formula; symmetry; case; functional; remark; result
Sc5SbTe5; P-1; neutral Te-on-Sc antisite (site 2 of 3), 33-atom cell; r2SCAN; -; "mean radial displacement of the defect's first coordination shell (positive outward) 0.355 Å; maximum host-atom displacement 1.505 Å"
Bi2SrBaLi2; C2/m, #12; -; PBEsol; doubtful; CBM effective mass 0.33 m_0
Pt7Au2; P-31m; (10-10) surface, 8.4 Å film; r2SCAN; -; work function Φ 5.31 eV
Sb10Se3; R-3m, #166; point defect P(Se) (6-fold site), 1 in 12; PET-OMAD-S (machine-learned potential); doubtful: it includes the strain energy of another functional's geometry; substitution energy 0.71 eV
Al4FeY; Pmma, #51; point defect Ti(Y), 1 in 4; HSE06; -; electronic DOS in a window of about ±0.4 eV centered on the Fermi energy 0.305 states/eV per atom
TiHf2Te6; -; neutral point defect V(Hf) in a sheet, 27-atom cell; SOGGA; -; work function Φ 5.18 eV
Co3RuSc4; P4/mmm, #123; point defect Ta(Sc) (next to 8 Co), 1 in 16; PBEsol; -; substitution energy -0.16 eV
CoYSi; P4/nmm, #129; (100) facet, 7.8 Å film; BEEF-vdW; -; electronic DOS in a window of about ±0.2 eV centered on the Fermi energy 0.656 states/eV per atom
Zn5S4Te; I-4, #82; (100) facet, 8.7 Å film; HISS; -; E_vac − E_CBM 3.47 eV
In4RuLa; Pmma, #51; -; PBEsol; -; incompressibility 82 GPa
In3Al3P4As2; P3m1; neutral In vacancy (site 1 of 3), 36-atom cell, from the pure elements; LDA; doubtful: it includes the strain energy of another functional's geometry; formation energy 4.27 eV
AuBiO2; P21/m; (010) surface, 10.9 Å film; PBEsol; -; E_vac − E_VBM 5.00 eV
Pt3TeS2Se3; P3m1; -; HSE06+D3(BJ); doubtful; electronic DOS in a window of about ±0.4 eV centered on the Fermi energy 0.110 states/eV per atom
ZnAl2Ba12; I4/m, #87; -; PET-OMAD-S (machine-learned potential); -; E_f -0.05 eV per atom
Ge7Si; Pm, #6; -; HSE06; -; "theoretical widest gap in the density of states around E_F 0.529 eV; theoretical E_gap (HOMO-LUMO) 0.529 eV"
BeHgS2; R3m; (11-20) surface, 9.3 Å film; LDA+SOC; -; E_vac − E_VBM 5.91 eV